First-principles data

an In dangling bond (backed by two As and one O) with added H near the interface of HfO2 on In-terminated InAs(001) (0.2 Å into InAs from interface 1 (cation-terminated top (001) face of InAs, in contact with HfO2)) was studied in r2SCAN (remark: one site in one model; a lower structure may be missing; not checked against measurements), where its binding energy (positive if bound) relative to interstitial H 7.1 Å into the InAs (Fermi level at the VBM of InAs) equals 0.20 eV, its binding energy (positive if bound) relative to interstitial H 7.1 Å into the InAs (Fermi level at mid-gap of InAs) equals 0.20 eV and its binding energy (positive if bound) relative to interstitial H 7.1 Å into the InAs (Fermi level at the CBM of InAs) equals 0.20 eV.